Calculated properties

cubic IK₂O₆Y in Fm3̄m, #225 | r2SCAN meta-GGA | average QTAIM atomic volume of K: 16.9 Å³ | average QTAIM atomic volume of Y: 12.3 Å³ | average QTAIM atomic volume of I: 8.1 Å³ | average QTAIM atomic volume of O: 14.2 Å³
monoclinic Al₂SnV₆ in C2/m, #12 | r2SCAN meta-GGA | E_form: -0.13 eV per atom
ZnHPO4·H2O in P-1 | r2SCAN+rVV10 | cell volume per atom: 9.3 Å^3/atom
rhombohedral As₃In in R3̄m, #166 | r2SCAN meta-GGA | bulk modulus B: 49 GPa